According to r2SCAN, Mn2InW3Se8 (space group Cm, no. 8) (remark: the magnetic order is undecided) has a net moment of 0.1 μB/atom.

According to r2SCAN, Mg5RhPb (space group P4/mmm, no. 123) has a net moment of 0.0 μB/atom.

At the HSE06 level, Zn3Ti2O7 (space group Cmc21) shows a net moment of 0.0 μB/atom.

At the HSE06 level, Ag2SnSeS2 (space group Cmc2_1, no. 36) shows a net moment of 0.0 μB/atom.

At the PBEsol level, cubic boron arsenide shows a net moment of 0.0 μB/atom.

According to r2SCAN+rVV10, Zr5Sb3As (space group P6_3/mcm, no. 193) has a net moment of 0.0 μB/atom.

At the r2SCAN level, PrAuSn (space group P6_3mc, no. 186) (remark: 4f moments left out) shows a net moment of 0.0 μB/atom.

According to r2SCAN, HfTaB2 (space group Amm2) has a net moment of 0.0 μB/atom.

At the HSE06 level, Be2Ge2As3P (space group C2, no. 5) shows a net moment of 0.0 μB/atom.

At the r2SCAN+rVV10 level, MgSc2O4 (space group Fd-3m, no. 227) shows a net moment of 0.0 μB/atom.

According to r2SCAN+rVV10, Li2B2S5 (space group Cmcm, no. 63) has a net moment of 0.0 μB/atom.

At the r2SCAN level, RuTe2 (space group Pa-3) shows a net moment of 0.0 μB/atom.

At the r2SCAN level, LaFeRhSi2 (space group P4/nmm) shows a net moment of 0.0 μB/atom.

According to r2SCAN, Ba3Cu2O5 (space group Immm) has a net moment of 0.0 μB/atom.

At the r2SCAN level, CaMnPF (space group P4/nmm) shows a net moment of 0.0 μB/atom.

According to r2SCAN, Mn4N3 (space group I4/mmm) has a net moment of 0.1 μB/atom.

At the HSE06 level, NaMg(SO4)F·2H2O (space group P21/m) shows a net moment of 0.0 μB/atom.

At the r2SCAN level, CaTaO2N (space group Pmc21) shows a net moment of 0.0 μB/atom.

At the r2SCAN level, Cd2Co3O8 (space group C2/m, no. 12) (remark: the magnetic order is undecided) shows a net moment of 0.0 μB/atom.

According to r2SCAN, ZrNiGa (space group P-62m, no. 189) has a net moment of 0.0 μB/atom.

According to r2SCAN+rVV10, KAuTe (space group P6_3/mmc, no. 194) has a net moment of 0.0 μB/atom.

According to r2SCAN, Cr23C6-type Fe23C6 has a net moment of 2.0 μB/atom.

At the r2SCAN level, Hf (space group P6/mmm) shows a net moment of 0.0 μB/atom.

At the r2SCAN level, frankdicksonite (barium fluoride) shows a net moment of 0.0 μB/atom.